1. missing O atom near the interface of amorphous HfO<sub>2</sub> with amorphous In<sub>2</sub>O<sub>3</sub>, 5.5 Å from interface 2 in a-HfO<sub>2</sub>, coordinated by 4 Hf: r2SCAN (remark: one site in one model; shallow levels aren't counted; a lower structure may be missing) stable charge across the gap of amorphous In2O3 2 e